When HfMo3S4Te2Se2 in Cm is calculated with HSE06 hybrid DFT (remark: doubtful: it includes the strain energy of another functional's geometry), the energy of mixing ΔE_mix (reference states: Hf2S2TeSe and Mo2S2TeSe, both in space group Imm2) is 27.49 meV atom⁻¹.